First-principles data

With MACE-MPA-0 (machine-learned potential), we obtain for HgZnOS (space group P3m1) a c11 of 29.58 GPa, a c12 of 95.69 GPa, a c13 of 47.00 GPa, a c33 of 130.0 GPa and a c44 of 8.83 GPa.
With PET-OMat-S (machine-learned potential), we obtain for ZnNi₂C (space group Fm3̄m, cubic) (remark: doubtful: the cell is unstable against strain in DFT) a c11 of 162.3 GPa, a c12 of 182.4 GPa and a c44 of -246.6 GPa.
Calculations on InGaS2 (space group R3m) (on the lattice of InGaSe2) with PET-OMAD-S+D3(BJ) (machine-learned potential) yield a c11 of 64.79 GPa, a c12 of 13.36 GPa, a c13 of -1.29 GPa, a c33 of -3.73 GPa and a c44 of 7.81 GPa.
With WC, we obtain for W (space group Fm-3m) (remark: doubtful: the cell is unstable against strain in DFT) a c11 of 91.69 GPa, a c12 of 403.3 GPa and a c44 of -119.8 GPa.
Calculations on B2 AlPt with EAM (force field) yield a c11 of 46.72 GPa, a c12 of 122.7 GPa and a c44 of 33.99 GPa.
With MACE-MPA-0 (machine-learned potential), we obtain for TiO₂ (space group P4₂/nmc, tetragonal) (remark: doubtful: the cell is unstable against strain in DFT) a c11 of 51.63 GPa, a c12 of 420.3 GPa, a c13 of 36.59 GPa, a c33 of 83.27 GPa and a c44 of -153.3 GPa.
Calculations on AgNaIBr (space group R3m, rhombohedral) with PBE yield a c11 of 20.01 GPa, a c12 of 20.89 GPa, a c13 of 12.09 GPa, a c33 of 27.29 GPa and a c44 of 1.53 GPa.
Calculations on LiRuPb2 (space group Fm-3m) with PBEsol yield a c11 of 109.3 GPa, a c12 of 80.52 GPa, a c44 of 20.05 GPa, a Hill-averaged Poisson ratio of 0.408, a polycrystalline P-wave velocity of 3.135 km/s and a vt (polycrystal) of 1.233 km/s.
With MACE-MPA-0 (machine-learned potential), we obtain for Zr₂HfS₆ (space group I4/mmm, tetragonal) a c11 of 119.6 GPa, a c12 of 119.5 GPa, a c13 of 70.45 GPa, a c33 of 169.9 GPa and a c44 of 0.78 GPa.
Calculations on PbZnSe₂ (space group P4mm, tetragonal) with MACE-MPA-0 (machine-learned potential) yield a c11 of 50.61 GPa, a c12 of 64.11 GPa, a c13 of 2.27 GPa, a c33 of 18.41 GPa and a c44 of 0.43 GPa.
Calculations on Cu₄LaLiGe₄ (space group P4mm, tetragonal) with MACE-MPA-0 (machine-learned potential) yield a c11 of 114.7 GPa, a c12 of 40.02 GPa, a c13 of 58.24 GPa, a c33 of 104.2 GPa and a c44 of -4.79 GPa.
Calculations on AgCuPdBi (space group F-43m) with PET-MAD-S 1.6 (machine-learned potential) yield a c11 of 84.38 GPa, a c12 of 100.1 GPa and a c44 of -11.09 GPa.
With PET-OMAD-S (machine-learned potential), we obtain for GaIn₂SbAs₄ (space group I4̄, tetragonal) a c11 of 52.93 GPa, a c12 of 45.27 GPa, a c13 of 43.67 GPa, a c33 of 62.51 GPa and a c44 of -43.72 GPa.
With MACE-MPA-0 (machine-learned potential), we obtain for TiZr₃Se₈ (space group P4̄3m, cubic) a c11 of 122.2 GPa, a c12 of 56.32 GPa and a c44 of -49.69 GPa.
Calculations on MoTi₃ (space group Fm3̄m, cubic) with MACE-MPA-0 (machine-learned potential) yield a c11 of 106.1 GPa, a c12 of 109.4 GPa and a c44 of 9.01 GPa.
Calculations on Li4Cd2CS2 (space group P4/mmm) with PET-MAD-S 1.6 (machine-learned potential) yield a c11 of 96.80 GPa, a c12 of 66.58 GPa, a c13 of 19.88 GPa, a c33 of 55.05 GPa and a c44 of 21.30 GPa.